First-principles data

## cubic HfTaF6 [Fm-3m, no. 225], cell parameters taken from HfVF6
GGA-PBEsol results
remark: doubtful: a missing or small moment may come from starting with too little spin, or none; without LO-TO splitting
top optical phonon: 620 cm-1